According to rev-vdW-DF2, the elementary step TiI4* + AlCl3* → AlCl3I* + TiI3* on the Al-terminated (110) surface of γ-TiAl (remark: DFT didn't follow the whole path) has a Ti-I separation at the saddle point for the dissociating bond of 2.67 angstrom, a d(I–Al) at the transition state for the incipient bond of 4.64 angstrom, a transition-state imaginary-mode wavenumber with immobile slab atoms, sign dropped of 25 1/cm, a net QTAIM charge on the adsorbate in the transition state of -2.17 e and an E$_{ZPE}$(TS) − E$_{ZPE}$(IS) of -0.01 eV.
At the rev-vdW-DF2 level, TiI4* decomposition to TiI3* + I* on the Si termination of C49-TiSi2(021) in the a < c < b cell setting (remark: the saddle has no imaginary mode on a rigid slab; the surface itself rearranges; it probably has a faster way to split) shows a Ti-I separation at the saddle point for the dissociating bond of 3.59 angstrom, a net QTAIM charge on the adsorbate in the transition state of -0.39 e and an E$_{ZPE}$(TS) − E$_{ZPE}$(IS) of -0.02 eV.
At the rev-vdW-DF2 level, surface decomposition of TiI$_2$* to TiI* + I* on the Al termination of Al$_3$Ti(110) (remark: the program warned about an electronic state) shows a Ti-I separation at the saddle point for the dissociating bond of 4.71 angstrom, a transition-state imaginary-mode wavenumber with immobile slab atoms, sign dropped of 19 1/cm, a net QTAIM charge on the adsorbate in the transition state of -0.51 e and an E$_{ZPE}$(TS) − E$_{ZPE}$(IS) of -0.01 eV.